- Rh/Rh(111), single adatom at an A-type step with alternating Rh and Cu edge atoms: r2SCAN+rVV10 (remark: this method missed its lab check on metal adatoms; the slab's magnetism may be an artefact; the added element's arrangement is assumed) adsorption energy of the adatom attached to the step from the lower terrace, free-atom reference (negative = bound) -5.299 eV
- a single Ru adatom at an A step (with a square microfacet), with Sb in every third site of its edge, of Ru(0001): r2SCAN+rVV10 (remark: this method missed its lab check on metal adatoms; the adatom is metastable, as it's lower once it enters or rearranges the surface; functionals disagree on its spin; the slab's magnetism may be an artefact; the added element's arrangement is assumed) adsorption energy of the adatom attached to the step from the lower terrace, free-atom reference (negative = bound) -6.296 eV
- single Cu adatom at a close-packed step on Cu(100) with Ru in every other edge site: RPBE (remark: the same calculation in r2SCAN+rVV10 missed its lab check on metal adatoms; the added element's arrangement is assumed) adsorption energy of the adatom attached to the step from the lower terrace, free-atom reference (negative = bound) -2.922 eV
- Ir/Ir(111), single adatom at an A-type step with alternating Ir and Ni edge atoms: RPBE (remark: the same calculation in r2SCAN+rVV10 missed its lab check on metal adatoms; the adatom is metastable, as it's lower once it enters or rearranges the surface; the added element's arrangement is assumed) adsorption energy of the adatom attached to the step from the lower terrace, free-atom reference (negative = bound) -5.938 eV